Calculations on Pt₂Te₃ [R-3m] with r2SCAN-L yield a density of states within about 0.2 eV of the Fermi level of 0.276 states/eV per atom.

Calculations on HfTi₃C₃Si [R3m] with revTPSS yield a density of states within about 0.2 eV of the Fermi level of 0.284 states/eV per atom.

With AM05, we obtain for Sc₃Pd₂In₄ [P-6] a density of states within about 0.2 eV of the Fermi level of 0.390 states/eV per atom.

Calculations on Au₃Sb [Pm-3m] with DFT (r2SCAN) yield a density of states within about 0.2 eV of the Fermi level of 0.295 states/eV per atom and a mean Fermi velocity of 10.54 10⁵ m/s.

With DFT (r2SCAN), we obtain for Ir₂CuAl₄ [R-3m] a density of states within about 0.2 eV of the Fermi level of 0.235 states/eV per atom.

Calculations on TiSnTaS6 [R3] with TASK yield a density of states within about 0.2 eV of the Fermi level of 0.194 states/eV per atom.

Calculations on TiMnCo₆ [P4/mmm] with DFT (PBEsol) yield a density of states within about 0.2 eV of the Fermi level of 1.216 states/eV per atom and a largest spin moment on one atom of 1.630 μB.

Calculations on Fe₃Al [I4/mmm] (-3% biaxial strain in the (001) plane, other dimensions held) with DFT (r2SCAN) yield a density of states within about 0.2 eV of the Fermi level of 0.753 states/eV per atom, a spin polarisation near the Fermi level of -47.60 % and a largest spin moment on one atom of 2.458 μB. In experiments on unstrained Fe3Al (DO3, Fm-3m), the ordered moment is 2.18 μB (for Fe, 300 K, Fe_II site, spin moment, corrected to perfect atomic order).

With DFT (r2SCAN), we obtain for Sc₅RhCu₄ [P4/mmm] a density of states within about 0.2 eV of the Fermi level of 0.579 states/eV per atom.

Calculations on Rh₅Cu₂ [Immm] (on the lattice of Co5Cu2) with HSEsol yield a density of states within about 0.2 eV of the Fermi level of 0.673 states/eV per atom.

Calculations on Cu₄AgAl₅ [P4/mmm] (+2.4% uniaxial strain along [110], other dimensions held) with DFT (PBEsol) yield a density of states within about 0.2 eV of the Fermi level of 0.330 states/eV per atom.

With SG4, we obtain for W₂B [I4/mcm] a density of states within about 0.2 eV of the Fermi level of 0.579 states/eV per atom.